[HSE06 on r²SCAN geometries] amorphous InGaZnO4 of low density (5.24 g/cm³), In atom (bonded to 4 O; 3.37 Å from the defect) at interstitial H (charge -1; as H on metal; nearest metals Zn at 1.7 Å, Zn at 1.8 Å, In at 3.1 Å, In at 3.4 Å and Zn at 3.7 Å) (remark: such values missed their lab check, which had only other elements; a learned potential made the glass; the structure isn't a minimum in HSE06; usually not the lowest form at this charge; includes a lasting rearrangement of the glass): ¹¹⁵In C_Q = -353 MHz